YCoC (P42/mmc): calculated and measured properties

Lattice constant c: measured: 6.864 Å | calculated: r2SCAN 6.911 Å
Band gap: measured: 0 eV (a metal, no gap) | calculated: HSE06 0.00 eV; LDA 0.00 eV; PBEsol+DMFT 0.00 eV; PBE 0.00 eV; PBEsol 0.00 eV; WC 0.00 eV; r2SCAN+rVV10 0.00 eV; rev-vdW-DF2 0.00 eV; BEEF-vdW 0.00 eV; HSE12s 0.00 eV; r2SCAN 0.00 eV; PBEsol+SOC 0.00 eV
Lattice constant a: measured: 3.65 Å | calculated: r2SCAN 3.634 Å